- MgO₂Sr [P4/mmm]: r2SCAN K_0 114 GPa
- CuK₂NbSe₄ [Fddd], Zr(Nb): r2SCAN+rVV10, against HSE06's band edges distance of the deepest charge transition level from the closer band edge 0.63 eV, acceptor level above the VBM 0.63 eV, classical energy barrier to non-radiative capture at the defect 2.37 eV, E_peak of the acceptor emission 1.61 eV
- Al₄HoNi [Cmcm], Hᵢ: r2SCAN (remark: 4f moments left out) binding energy of an extra hydrogen atom to the host lattice -0.24 eV, effective volume of one added hydrogen atom 2.2 Å3, change in total magnetic moment of the cell on adding one H atom 0.00 μB
- CaPdSb [Pnma]: r2SCAN mean atomic volume 22.6 Å³/atom
- CaCdSe₄Si [Ama2]: r2SCAN+rVV10 mean atomic volume 25.4 Å³/atom
- B₂Ba₂MgO₆ [R3̄m]: HSE06 computed E_gap 6.61 eV
- C₂GaZr₃ [P6₃/mmc]: PBEsol modulus of rigidity 110 GPa, modulus of elasticity 267 GPa
- Mg₂P₂Zn [P3m1]: r2SCAN mean atomic volume 18.3 Å³/atom